{"formula": "Ru(CH3CH(CH2)CH3)Cl(CO)3* → Ru(CH3C(CH2)CH3)Cl(CO)3* + H* on the Al-terminated RuAl(100) surface", "xc": "RPBE//rev-vdW-DF2", "remark": "the barrier may be too low, as DFT didn't follow the whole path; a much lower path may exist; no saddle was found on the path", "energy of the proposed path's top above the adsorbed reactant [eV]": 1.39}
{"formula": "the gas-phase dissociation WCl2Br⁻ → WCl2 + Br⁻", "xc": "ωB97M-V//ωB97X-D3(BJ)", "remark": "not checked against measurements; a ground state's spin is unsure", "dissociation energy at 0 K [eV]": 2.46}
{"formula": "amorphous Al2O3 surface at a coverage of 7.2 OH per nm²", "case": "Al atom (bonded to 3 N, and to O of the surface) of intact adsorbed Al(NMe2)3, θ = 0.90 nm⁻²", "xc": "r²SCAN ΔSCF on r²SCAN+rVV10 geometries", "remark": "not checked against measurements; one small patch, and a learned potential made the glass; the surface is metastable, as it has a lower form; at best metastable, as a reacted form is lower; a bond of the surface opens", "core-level Al 2p3/2 binding-energy shift (relative to Al bonded to 3 N in gaseous Al(NMe2)3) [eV]": 0.19, "initial-state part of the Al 2p3/2 shift (relative to Al bonded to 3 N in gaseous Al(NMe2)3) [eV]": 0.87, "final-state (screening) part of the Al 2p3/2 shift (relative to Al bonded to 3 N in gaseous Al(NMe2)3) [eV]": -0.68}
{"formula": "Si(001) 2x1 (rest of the surface covered with Cl)", "case": "reaction PCl3(g) → PCl2* + Cl* (dissociative adsorption) at the two atoms of one dimer (bare Si and bare Si), in-plane supercell area of 2.36 nm²", "xc": "HSE06-D3(BJ)//r²SCAN+rVV10", "remark": "not checked against measurements", "adsorption energy before reaction (negative if bound) [eV]": -1.10, "reaction energy (from the separated reactants to the product) [eV]": -2.97}
{"formula": "substitutional F at the O site in a-InGaZnO with In:Ga:Zn = 5:1:6", "case": "fourfold oxygen site, Zn–O bonds of 1.91, 1.93, 1.94 and 1.98 Å before substitution, εF at the CBM, ½F2 and ½O2 as references", "xc": "r2SCAN meta-GGA", "remark": "a learned potential made the glass; not checked against measurements; one site in one model", "formation energy (charge +1) [eV]": -1.25}
{"formula": "HfRh3 intermetallic", "sg": "No. 221", "xc": "TASK", "remark": "not checked against measurements", "product ρλ of resistivity and mean free path (constant mean free path) [×10⁻¹⁶ Ω m²]": 7.25}
{"formula": "a-InGaZnO4 model prepared by cooling at 3 K/ps", "case": "O atom (bonded to 2 Ga and 1 Zn; 3.21 Å from the defect) at interstitial H (charge -1; as H on metal; nearest metals Ga at 1.6 Å, Zn at 1.8 Å, Zn at 2.5 Å, Ga at 2.6 Å and Zn at 2.7 Å)", "xc": "HSE06 on r²SCAN geometries", "remark": "such values missed their lab check; a learned potential made the glass; usually not the lowest form at this charge", "quadrupole coupling C_Q of ¹⁷O [MHz]": 5.84}
{"formula": "Mo(C6H6)2 precursor or reactant on a dried a-SiO2 film surface with strained, exposed Si and 1.4 free OH/nm²", "case": "intact molecule, surface coverage 0.69 nm^-2", "xc": "r²SCAN+rVV10", "remark": "one small patch, and a learned potential made the glass; the surface is metastable, as it has a lower form", "shortest bond from adsorbate Mo to surface Si [Å]": 2.96, "largest change in Mo-C bond length on adsorption [Å]": 0.095, "largest change in C-C bond length on adsorption [Å]": -0.015}
{"formula": "zinc-blende GaP", "case": "H_P, 1×10²⁰ cm⁻³ defects in the +2 charge state, H displaced from the lattice site on relaxation, without phonon–carrier scattering", "xc": "r²SCAN + T-matrix and Boltzmann transport", "remark": "this method missed its lab check on dopants that give free carriers; the defect's scattering is probably a little low; rough, as an atom is too loosely held to be harmonic", "lattice thermal conductivity at 300 K (with only the defect's force-constant change) [W/(m K)]": 23.8}
{"formula": "dissociative electron attachment to gas-phase MoOF4 yielding MoF4⁻ + O", "xc": "ωB97M-V//ωB97X-D3(BJ)", "remark": "not checked against measurements; unsure, as CCSD(T) disagrees", "thermochemical threshold energy at 0 K [eV]": 3.12}
{"formula": "clean (0001) surface of ruthenium", "case": "reaction Ru(EtCp)(dmpd) → C14H19Ru* + H* (by C-H scission; Ru(EtCp)(dmpd) = (2,4-dimethylpentadienyl)(ethylcyclopentadienyl)ruthenium) at a full inhibitor layer of 3-hexyne (bound by hexyne → C6H9* + ½ H2; 3.2 per nm²), less one molecule per cell,, A = 1.57 nm² per cell", "xc": "r²SCAN+rVV10", "remark": "not checked against measurements", "reaction energy (from the separated reactants to the adsorbed products) [eV]": 0.06}
{"formula": "thermal-mode ALD Rh on Rh(111) (precursor: RhF6, co-reactant: H2O)", "case": "doses: 10 Pa for 2 s then 100 Pa for 10 s, with 5 s purges", "xc": "a mean-field microkinetic model on optB88-vdW//rev-vdW-DF2 (worse than guessing on published processes)", "remark": "this model missed its lab check; no growth of Rh; that may be false, as this functional puts deposition too far uphill", "net Rh growth per cycle (400 °C) [atoms/nm²]": 0.00}
{"formula": "an O vacancy near the interface of SiO2 on Si(001) (model 2)", "case": "0.2 Å into the amorphous SiO2 from interface 1, at a site bonded to 2 Si", "xc": "HSE06 hybrid DFT", "remark": "one site in one model; one charge is only metastable; not converged with the cell's size; this method missed its lab check", "vertical level above valence band of Si (charge +2 to +1) [eV]": 0.08, "relaxation energy after the vertical transition (charge +2 to +1) [eV]": 0.31, "mass-weighted displacement ΔQ between the charge states (+2/+1) [amu^½ Å]": 2.6}
{"formula": "*SiCl2CH3 → *CH3 + *SiCl2 on the Si-terminated (111) facet of NiSi2", "xc": "optB88-vdW//rev-vdW-DF2", "remark": "not checked against measurements", "reaction energy (each species adsorbed separately) [eV]": 0.22}
{"formula": "Al at the Σ5 [001] symmetric tilt grain boundary with (310) boundary plane in fcc Cu", "case": "Cu-site substitution, solute areal density 4.95 nm⁻²", "xc": "r2SCAN meta-GGA", "shortest Al-Cu distance [Å]": 2.58, "Bader charge of the Al solute [e]": 1.44, "expansion normal to the boundary, relative to the clean one [Å]": 0.16}
{"formula": "anatase-type TiO2 with Si occupying 1 of the Ti sites in 8 formula units", "case": "film orientation: (001), biaxial strain: -2%, SG: P2", "xc": "DFT-LDA", "remark": "not checked against measurements", "computed band gap [eV]": 2.05}
{"formula": "gaseous SiCl3(NSi2H6)", "case": "name: trichloro(disilylamino)silane", "xc": "binary-encounter-Bethe (BEB) theory on Hartree-Fock orbitals with an ωB97M-V threshold", "remark": "not checked against measurements", "total electron-impact ionization cross section at 100 eV [Å²]": 19.7, "total electron-impact ionization cross section at 200 eV [Å²]": 15.2, "total electron-impact ionization cross section at 500 eV [Å²]": 8.68, "total electron-impact ionization cross section at 1000 eV [Å²]": 5.20}
{"formula": "gas-phase S⁺ formation via e⁻ + CrS → Cr + S⁺ + 2e⁻", "xc": "B2GP-PLYP-D3(BJ)//ωB97X-D3(BJ)", "remark": "not checked against measurements", "thermochemical threshold energy at 0 K [eV]": 13.22}
{"formula": "isolated neutral In–La atom pair", "case": "pair potential normalized to the Coulomb repulsion of the bare nuclei, lowest electronic state obtained", "xc": "scalar-relativistic r²SCAN", "remark": "not checked against measurements; r2SCAN's free La atom has a configuration that isn't the lowest in CCSD(T)", "screening function (1.1 Å apart)": 0.00525, "screening function (1.2 Å apart)": 0.00382, "screening function (1.3 Å apart)": 0.00284, "screening function (1.4 Å apart)": 0.00213, "screening function (1.5 Å apart)": 0.00159, "screening function (1.6 Å apart)": 0.00118}
{"formula": "layer of Cl adatoms on tetragonal MoSi2(110) with Mo/Si termination", "case": "in-plane cell area 1.25 nm²", "xc": "harmonic free energies on RPBE//rev-vdW-DF2", "remark": "not checked against measurements; rough, and ignores reactions", "equilibrium coverage (200 °C, under 10 Pa of Cl2) [per nm²]": 8.8, "equilibrium coverage (300 °C, under 10 Pa of Cl2) [per nm²]": 5.6, "equilibrium coverage (400 °C, under 10 Pa of Cl2) [per nm²]": 5.6}
{"formula": "HfCp(NMe2)3 adsorbed on hydroxylated hexagonal La2O3(0001), with 10.0 OH per nm²", "case": "intact molecule, surface coverage 0.83 nm^-2", "xc": "r²SCAN+rVV10", "remark": "one of several forms of this termination; the surface is metastable, as it has a lower form", "deformation energy of the surface [eV]": 0.52, "deformation energy of the adsorbate [eV]": 0.98, "interaction energy of the deformed adsorbate and surface [eV]": -2.84, "nonlocal dispersion term of the adsorption energy [eV]": -0.90}
{"formula": "zincite (OZn)", "case": "V_Zn-Cu_Zn associate, charge -1, spin 1, about Cs symmetry, nucleus: Zn with 4 O at 1.94 to 1.99 Å, 3.21 Å from the atom with the most spin, mean of 2 alike", "xc": "HSE06 hybrid DFT", "remark": "the isotropic part lacks core polarization", "isotropic ⁶⁷Zn hyperfine coupling a [MHz]": -5.39, "axial ⁶⁷Zn hyperfine coupling b (A∥ = a + 2b) [MHz]": -0.56}
{"formula": "polar orthorhombic ZrO2 (No. 29) with 3.12% of the anions replaced by N and 1.56% of the O sites vacant to balance charge", "case": "variable-cell relaxation to zero stress, Zr32O61N2 supercell", "xc": "r²SCAN+rVV10", "remark": "not checked against measurements", "computed band gap (counting any defect levels) [eV]": 3.67}
{"formula": "antipolar orthorhombic (Pbca) HfO2 with Ti on 6.25% of the cation sites", "case": "clamped to the polar phase's (001) plane at +3% biaxial strain, in its own lowest orientation, one quasi-random Hf30Ti2O64 cell", "xc": "DFT-LDA", "remark": "not checked against measurements", "energy relative to the monoclinic film [meV per formula unit]": 92.4}
{"formula": "3C-CSi", "sg": "No. 216", "case": "Pb_Si, neutral charge state", "xc": "DFT (PBEsol)", "remark": "from a small supercell, whose images affect the defect strongly", "on-site force constant of Pb (in any direction) [eV/Å²]": 22.3}
{"formula": "a-InZnO (In:Zn = 5:1)", "case": "O atom (neighbours In at 2.14 Å (which has 6 O), In at 2.21 Å (5 O), In at 2.27 Å (5 O), In at 2.36 Å (5 O); 1.92 Å from the defect) at an O vacancy (charge +2; the missing O was bonded to 2 In and 1 Zn; nearest metals In at 1.9 Å, Zn at 2.0 Å, In at 2.2 Å, In at 3.0 Å and In at 3.2 Å)", "xc": "LAK on r²SCAN geometries", "remark": "such values missed their lab check; a learned potential made the glass; the structure isn't a minimum in HSE06", "quadrupole coupling C_Q of ¹⁷O [MHz]": -1.57, "field-gradient asymmetry η": 0.34}
{"formula": "(110) surface of MgF2", "case": "reaction Mg* + 2 F* + Si(CH3)3(OCH3)(g) → Mg vacancy + MgF(OCH3)(g) + SiF(CH3)3(g) at a top Mg atom (originally bonded to 5 F), surface area of 1.58 nm² per cell", "xc": "r²SCAN+rVV10", "remark": "this method missed its lab check on which materials etch", "overall reaction energy per atom removed [eV]": 6.32}
{"formula": "bare Ru(0001) versus amorphous SiO2 with 4.1 OH per nm²", "case": "initial uptake of dicobalt hexacarbonyl tert-butylacetylene with no inhibitor, precursor at 10 Pa", "xc": "transition-state theory on optB88-vdW//r²SCAN+rVV10 (no better than guessing on published processes)", "remark": "r2SCAN+rVV10 missed its lab check on sticking probabilities; first steps on ideal surfaces, not a film's selectivity; one patch of a glass that a learned potential made; the limits are for a further step that takes 1 s or no time; the slab has a lower form; this approach missed its lab check on selectivity; uptake on Ru(0001) may be too high; uptake on SiO2 may be too low", "lower limit of log10 of the uptake rate on Ru(0001) over that on SiO2 (150 °C)": 8.5, "upper limit of log10 of the uptake rate on Ru(0001) over that on SiO2 (150 °C)": 9.6}
{"formula": "aqueous [FeF2(OH)(H2O)]⁻ ion", "case": "distorted tetrahedral, quintet", "xc": "ωB97M-V/SMD//B3LYP-D4 with no outer waters", "lowest Wiberg bond order from Fe to F": 0.22, "highest Wiberg bond order from Fe to F": 0.29, "Wiberg bond order from Fe to hydroxide": 0.38, "Wiberg bond order from Fe to water": 0.14}
{"formula": "gaseous Hf(OMe)", "case": "name: methoxohafnium", "xc": "binary-encounter-Bethe (BEB) theory on Hartree-Fock orbitals with an ωB97M-V threshold", "remark": "not checked against measurements; its ionization threshold is unsure; Hartree-Fock's electronic state may differ from DFT's", "total electron-impact ionization cross section at 8 eV [Å²]": 0.980, "total electron-impact ionization cross section at 10 eV [Å²]": 2.38, "total electron-impact ionization cross section at 12 eV [Å²]": 3.48, "total electron-impact ionization cross section at 15 eV [Å²]": 4.92, "total electron-impact ionization cross section at 20 eV [Å²]": 6.83, "total electron-impact ionization cross section at 30 eV [Å²]": 9.08}
{"formula": "wurtzite BeO", "sg": "No. 186", "case": "H_i-F_O associate, lowest formation energy configuration for each q", "xc": "HSE06 hybrid DFT", "remark": "not checked against measurements", "lowest principal value of the elastic dipole (positive if it expands the crystal) (charge 0) [eV]": 7.3, "middle principal value of the elastic dipole (positive if it expands the crystal) (charge 0) [eV]": 9.5, "highest principal value of the elastic dipole (positive if it expands the crystal) (charge 0) [eV]": 16.9}
{"formula": "vapor-phase ligand metathesis of HfCl4 with SiH(CH3)3 giving HfHCl3 and SiCl(CH3)3", "xc": "ωB97X-D3(BJ)", "reaction entropy at 298 K and 1 bar [J/(mol K)]": 12.5, "zero-point contribution to the reaction enthalpy [kJ/mol]": -3.5}